Computed values

When boron replacing silicon in sinoite (Si$_2$N$_2$O) (net spin moment: 2 μB for charge +1, 1 μB for charge 0) is calculated with HSE (remark: such energies were too low in their lab check), the vertical transition energy for radiative electron capture, initial charge state +1 is 5.43 eV and the vertical optical transition energy for hole ionization at q = +1 is 1.17 eV.

When the removal of one surface atom as ZrBr4(g) on hydroxyl-terminated monoclinic-phase ZrO$_2$(001) carrying 7.5 bridging OH groups per nm², after 5.6 OH groups per nm² were each replaced by one Br (1.07 nm² surface cell) is calculated with r²SCAN+rVV10 (remark: not checked against measurements; an upper bound), the energy of removal at the most favourable site found, using surface ligands where any are needed is 3.86 eV.

We ran GGA-PBEsol on amorphous Ru$_{65}$Mo$_{35}$ (a-Ru$_{65}$Mo$_{35}$) (liquid-quenched) (remark: a learned potential made the glass) and found that its minimum Mo–Mo interatomic distance is 2.45 Å, its shortest Mo–Ru nearest-neighbor distance is 2.36 Å and its minimum Ru–Ru interatomic distance is 2.38 Å.

When As on Hf's site in monoclinic HfO2 (P21/c) (charge +1, no free-carrier scattering, 1e20 defects/cm³, averaged over directions) is calculated with r²SCAN + T-matrix and Boltzmann transport (remark: this method missed its lab check on dopants that give free carriers; the defect's scattering is probably a little low; the host's anharmonic force constants fit less well than usual), the phonon thermal conductivity at 300 K with mean free paths limited to 20 nm by boundary scattering is 4.72 W m⁻¹ K⁻¹, the phonon thermal conductivity at 300 K with mean free paths limited to 100 nm by boundary scattering is 7.11 W m⁻¹ K⁻¹ and the phonon thermal conductivity at 300 K with mean free paths limited to 1000 nm by boundary scattering is 9.83 W m⁻¹ K⁻¹.

When the gas-phase dissociative ionization e⁻ + HfCl2(OiPr) → HfCl2⁺ + OiPr + 2 e⁻ is calculated with CCSD(T)//ωB97X-D3(BJ) (remark: not checked against measurements), the 0 K thermochemical limit for the reaction is 13.01 eV.

We ran r²SCAN on an In atom (bonded to 5 O and 1 H; to 5 O without the defect; 2.00 Å from the defect) at an O vacancy with one H 3.9 Å away (charge -1; as H on metal; the missing O was bonded to 2 In and 1 Zn; the metals nearest to the vacant site are Ga at 1.1 Å, Zn at 1.8 Å, Zn at 2.0 Å, In at 3.3 Å and Zn at 3.4 Å) in amorphous oxide with a metal composition of In:Ga:Zn = 3:1:1 (remark: not checked against measurements; a learned potential made the glass; it may ionize in a larger cell; metals trap two of the electrons, and in HSE06 such forms are almost never as stable as charge +1; without the cell's charged background, about 0.2 eV higher per unit of positive charge; with the core hole its sign may differ) and found that its In 1s binding energy shift in the initial-state approximation, relative to the In mean in the pristine film is 0.10 eV and its In 1s BE shift (initial state only, same atom, defective minus pristine) is 0.48 eV.

When Mg on Si's site next to Mg on Si's site in 4H-SiC (P63mc) (on the hexagonal site of Si and the quasi-cubic site of Si, net spin 2 μB at charge 0 and 3 μB at charge -1, in a metastable form at charge 0) is calculated with HSE (remark: may be a broken-symmetry spin state; the spin is unsure), the E(−1/0) - E$_{VBM}$ is 0.58 eV and the E$_{CBM}$ - E(−1/0) is 2.56 eV.

We ran TASK on r²SCAN geometries on W-substituted cubic SrTiO$_3$ (Pm-3m) ([W] = 6.2×10²⁰ cm⁻³, 3.7% of Ti sites) (periodically doped with neutral impurities, r2SCAN cell parameters from before doping, excluding SOC) (remark: the same calculation in HSE06 missed its lab check) and found that its calculated Δ(E$_C$ − E$_V$) of the pristine host with the same density n of jellium-compensated electrons is 0.120 eV, its electron optical effective mass (undoped host, same electron concentration, jellium background) is 0.775 m0 and its unscreened ħω_p (undoped host, same electron count, jellium background) is 1.49 eV.

We ran harmonic transition-state theory on RPBE//rev-vdW-DF2 on H loss from adsorbed Si$_2$H$_6$ to give SiH$_3$SiH$_2$* and H* on the Co/Si termination of CoSi(100) in the presence of preadsorbed Si (13.7 atoms nm⁻²) (surface cell area 1.17 nm²) and found that its log10 of the reverse reaction rate per site in s⁻¹ at unit coverages and 300 °C is -2.8 and its log10 γ at 300 °C, γ = reaction probability per gas-surface collision is -9.9.

We ran GGA-PBEsol on the band of the antisymmetric Si-O stretch of O bonded to two Si (one mode per cell) at the reacting site before the step O-SiMe3* + MgCp2 → O-Mg(C5H5)* + Si(C5H5)Me3 (earlier: SiMe3(NMe2) binds at O-H and loses NMe2 as HNMe2) on α-cristobalite SiO2(101) with 4.9 single silanols per nm² (1.6 nm² cell) (remark: not checked against measurements) and found that its integrated IR absorption intensity per cell, polarised along the surface normal is 310 km/mol.

When a Zn atom (bonded to 5 O; 3.69 Å from the defect) at interstitial H (charge -1; as a hydroxyl; nearest metals In at 2.4 Å, Zn at 2.4 Å, In at 2.5 Å, Ga at 2.6 Å and In at 3.1 Å) in amorphous oxide with a metal composition of In:Ga:Zn = 3:2:1 is calculated with LAK on r²SCAN geometries (remark: such values missed their lab check; a learned potential made the glass; metals trap two of the electrons, and in HSE06 such forms are almost never as stable as charge +1), the electric quadrupole interaction constant C_Q(⁶⁷Zn) is 24.4 MHz.

We ran GGA-PBEsol on silicon at the coincidence-lattice interface between the (0001) face of Ru and the (001) face of TiN (1.01 nm² of interface per solute atom, surface cell ratio 16:11, relative rotation 4.3°, residual TiN strain 3.1% / -0.2%) (remark: not checked against measurements; an idealized interface, with no sites tried inside the TiN) and found that its segregation energy at the most stable site, relative to a substitutional site in bulk Ru (negative = favorable segregation) is -1.26 eV.

When gold replacing gallium in monoclinic InGaZnO$_4$ (P2/m, No. 10) (Ga and Zn ordered in rows, charge -1, spin 1/2, about Cs symmetry, nucleus: Au with 5 O at 2.07 to 2.35 Å, part of the defect and with the most spin) is calculated with HSE (remark: transition-metal guests' couplings missed their lab check; the orbital term is left out, and may be large), the isotropic part of the ¹⁹⁷Au hyperfine tensor is -15.0 MHz and the ¹⁹⁷Au hyperfine anisotropy parameter (A$_∥$ − a$_{iso}$)/2 is 24.2 MHz.

We ran r²SCAN on a periodically ordered alloy containing 1 N_Si per 16 Si lattice sites in Si (Fd$\bar{3}$m, No. 227) (Si$_{15}$N (R3m), uncharged cell, pure shear stress on (111) along [11$\bar{2}$], other stresses zero) (remark: the structure may change to another form before the highest stress; the cell distorts with no load, and only one orientation of that was followed) and found that its shear stress (true) at 37.6% applied shear strain is 5.70 GPa.

When WOF$_4$_ad on the Si termination of tetragonal WSi$_2$(112) already bearing H adatoms at an areal density of 7.2 nm⁻² (surface cell area 1.24 nm²) is calculated with RPBE//rev-vdW-DF2 (remark: the same calculation in rev-vdW-DF2 missed its lab check on clean surfaces; it binds differently on the clean surface), the E$_{ads}$ − E$_{ads}$(clean surface), positive if weaker is 0.08 eV.

When interstitial H near the SiO$_2$/4H-SiC interfaces on both polar faces (3.1 Å from interface 2 on the amorphous SiO$_2$ side, C face (000$\bar{1}$) of 4H-SiC, q = +1: 1 O bonds, q = -1: 1 O bonds) is calculated with HSE (remark: one site in one model; its rebonding leaves an atom further out short of a bond; the H stays a proton, with its electrons on the stack's own atoms), the net spin moment, q = 0 is 1 μB, the length of the shortest bond formed by the H atom, with O, charge state 0 is 0.958 Å, the net atomic charge on the H atom from IAO population analysis, charge state 0 is 0.40 e and the Hirshfeld spin moment of the C atom carrying the most spin, charge state 0 is 0.58 μB.

When a Ti atom (bonded to 2 O at 1.97 to 2.16 Å, 2 N at 1.99 to 2.05 Å and 1 F at 2.22 Å; bonded to the added F; in the electrode's outer plane that the polarization points towards) at F on O's site (1.1 Å outside the electrode's outer plane that the polarization points towards) in a stack of TiN(111)/Hf$_{0.5}$Zr$_{0.5}$O$_2$/TiN(111) heterostructure with an orthorhombic Hf$_{0.5}$Zr$_{0.5}$O$_2$ layer is calculated with PBEsol ΔSCF on r²SCAN geometries (remark: atoms' shifts narrowly missed their lab check; one small model of the interface; includes a wider rearrangement of the stack; atoms move off their sites; the stack's own moments are left out), the Fermi-level-referenced Ti 2p3/2 binding energy (calibrated with one measured line) is 455.11 eV, the Ti 2p core-level shift relative to the mean binding energy inside the defect-free electrode is -0.46 eV, the Ti 2p binding energy shift due to initial-state effects, relative to the line averaged over the electrode interior before the defect is introduced is -0.41 eV and the contribution of final-state effects to the titanium 2p XPS shift from the mean peak position inside the electrode of the defect-free system is -0.05 eV.

When CO$_2$/GaN(0001) with OH and H$_2$O on the top-layer Ga atoms in a 3:1 ratio (coverage 0.95 per nm², reacted: CHO3 (with OH from the surface, on Ga)) is calculated with HSE06-D3//r²SCAN+rVV10 (remark: not checked against measurements; the slab has an unscreened polarization field; the surface is metastable, as it has a lower form; other products may be lower), the ΔE$_{ads}$, reactive, from the gas phase (exothermic < 0) is -0.62 eV.

When the reaction Si-O + NH3 → Si-NH2 + H-O of one molecule with one Si-O bond in ZrSiO$_4$ (amorphous) (at the barrier top, for a typical 1.68 Å bond whose attacked Si has 4 O neighbours and whose leaving O has 2 Si and 1 Zr neighbours at 87° and 123° to the bond) is calculated with r²SCAN+rVV10 (remark: a learned potential made the glass; other bonds change too; the highest of 3 saddles; a higher saddle may lie on the way), the Bader charge on Si at the site of attack is 3.21 e, the leaving O Bader charge is -1.57 e, the partial charge (Bader) on the molecule's N is -1.42 e and the transferred-H Bader charge is 0.42 e.

When ZnO (P63mc) at a doping level of 1.2×10²¹ cm⁻³ (2.78% substitution of Zn by As) (supercell with periodic neutral dopants, lattice constants from r2SCAN for the undoped host, m site, no spin-orbit) is calculated with LAK on r²SCAN geometries (remark: not checked against measurements; another form is close in energy, and other methods may prefer it), the dopant-induced energy shift of the lowest-lying state split from the valence-band edge is -0.028 eV, the spectral weight of the lowest VBM-derived level is 42 %, the dopant-induced energy shift of the second-lowest-lying state split from the valence-band edge is 0.027 eV and the VBM spectral weight (second split component from the bottom) is 39 %.

When the dissociation of adsorbed RuCl2(CO)3 into adsorbed RuCl2(CO)2 and CO on the Ru/Si-terminated (110) surface of CsCl-structured RuSi bearing 14.4 Si atoms per nm² (0.97 nm² cell) is calculated with harmonic transition-state theory on optB88-vdW//rev-vdW-DF2 (remark: the same calculation in rev-vdW-DF2 missed its lab check on clean surfaces' barriers; the surface itself rearranges; the barrier may be too high, as the path starts above the reactants' lowest state; only an estimate, as no saddle converged; may be too fast, as any rise to the separated fragments isn't counted), the log10 of the forward rate coefficient in s⁻¹ at 200 °C is 1.3, the log10 of the forward rate coefficient in s⁻¹ at 300 °C is 3.1 and the log10 of the forward rate coefficient in s⁻¹ at 400 °C is 4.4.

We ran harmonic transition-state theory on r²SCAN+rVV10//rev-vdW-DF2 on the reaction BH3* → BH2* + H* on Ir(211) precovered with 14.6 F per nm² (1.09 nm² cell) (remark: the same calculation in rev-vdW-DF2 missed its lab check on clean surfaces' barriers; the layer rearranges into a higher form than its reference, and a lower one may exist; the layer has a lower arrangement that the search missed; the barrier may be far too high, as the path may not begin at the reactant's lowest pose; the saddle has no imaginary mode on a rigid slab; the saddle is mainly another motion than the bond's breaking) and found that its log10 of the forward rate coefficient in s⁻¹ at 200 °C is 9.4, its log10 of the forward rate coefficient in s⁻¹ at 300 °C is 10.1 and its log10 of the forward rate coefficient in s⁻¹ at 400 °C is 10.5.

We ran LAK on r²SCAN geometries on an O atom (bonded to 2 Ga and 1 Zn; 2.92 Å from the defect) at an O vacancy (charge 0; the missing O was bonded to 2 Ga and 2 Zn; nearest metals Ga at 1.2 Å, Ga at 1.6 Å, Zn at 2.4 Å, Zn at 2.4 Å and Zn at 3.4 Å) in non-crystalline Ga-Zn oxide of metal composition Ga:Zn = 1:1 (remark: such values missed their lab check; a learned potential made the glass) and found that its NQCC C_Q for ¹⁷O is 4.90 MHz.

We ran HSE on a missing oxygen atom near the interface of o-HfO$_2$(100) on a-Al$_2$O$_3$ (0.1 Å into orthorhombic HfO$_2$ from interface 2, site bonded to 1 Al + 2 Hf) (remark: one site in one model) and found that its net spin moment, q = +2 is 0.00 μB and its closest Al···Hf approach across the vacancy at charge state +2 is 3.51 Å.

We ran HSE06 ΔSCF on r²SCAN+rVV10 geometries on a C atom (in C6H18N3Ti; bonded to 3 H and N; one of 6 alike) of the adsorbed product of the step O-H* + Ti(NMe2)4 → O-Ti(NMe2)3* + HNMe2 on AlN(10$\bar{1}$0) surface with every topmost Al capped by one OH and every topmost N by one H (adsorbate coverage of 1.08 per nm²) (remark: its lab check passed, but had no case like this; the surface is metastable, as it has a lower form; the product may have lower forms) and found that its C 1s binding energy (referenced to the vacuum level of the adsorbate-free surface, calibrated to one measured line) is 290.70 eV.

When an O atom (bonded to 1 In, 1 Ga and 2 Zn at 1.84 to 2.22 Å) in amorphous oxide with a metal composition of In:Ga:Zn = 2:1:3 (undefected host, quenched structure no. 6) is calculated with LAK on r²SCAN geometries (remark: such values missed their lab check; a learned potential made the glass), the NQCC C_Q for ¹⁷O is -2.31 MHz.

When the gas-phase dissociation SeH(OSiMe3) → SeH + OSiMe3 is calculated with r²SCAN-D4//ωB97X-D3(BJ) (remark: not checked against measurements), the bond strength (BDE, 0 K) is 2.51 eV.

We ran HSE06 ΔSCF on r²SCAN+rVV10 geometries on an F atom (in F4W; bonded to W, and to Al of the surface; one of 2 alike) of the adsorbed product of the step WF5* → WF4* + F* (earlier: WF6 dissociates at its bond to F) on pristine (0001) facet of α-phase Al$_2$O$_3$ (adsorbate coverage of 0.73 per nm²) (remark: not checked against measurements; the product may have lower forms) and found that its F 1s binding energy minus that of F bonded to W in gaseous WF$_6$ is -1.72 eV.

When the oxygen self-interstitial paired with hafnium replacing indium in bixbyite In$_2$O$_3$ (Ia$\bar{3}$, No. 206) (charge 0, spin 1/2, on the In site with 6 O at a mean 2.19 Å, about C1 symmetry, nucleus: In with 6 O at 2.10 to 2.23 Å, 2.1 Å from the atom with the most spin) is calculated with DD-PBE0 on HSE06 geometries (remark: this charge is never the stable one; the isotropic part lacks core polarization), the A$_{iso}$(¹¹⁵In) is -65.9 MHz and the axial hyperfine parameter b for indium-115 (with A∥ = a + 2b) is -1.69 MHz.

When Cu(cod) adsorbed on Al/Cu-terminated θ-CuAl2(101) (cod: 1,5-cyclooctadiene) is calculated with RPBE//rev-vdW-DF2 (remark: the same calculation in rev-vdW-DF2 missed its lab check), the formation energy relative to Cu(s), CH$_4$(g) and H$_2$(g) is 9.52 eV.

When an ordered monolayer of the sulfonic acid C12H26O3S (R-SO3H → RSO3* + ½ H2, R = dodecyl) on bare Ta(110) surface (4.35 molecules/nm², 1 per cell) is calculated with optB88-vdW on rev-vdW-DF2 geometries (remark: not checked against measurements), the monolayer formation energy per molecule from the uncoated substrate and the vapor (negative values favorable) is -3.90 eV.

When an Pd atom at an interstitial site inside a suspended 2H-MoSe$_2$ monolayer is calculated with r²SCAN+rVV10 + SOC (remark: the same atoms are lower as another defect; such values missed their lab check), the E(−1/0) - E$_{VBM}$ is 1.32 eV, the E$_{CBM}$ - E(−1/0) is 0.15 eV, the vacuum-referenced (0/-1) charge transition level is -4.16 eV, the E(−2/−1) - E$_{VBM}$ is 2.03 eV, the E$_{CBM}$ - E(−2/−1) is -0.57 eV and the vacuum-referenced (-1/-2) charge transition level is -3.45 eV.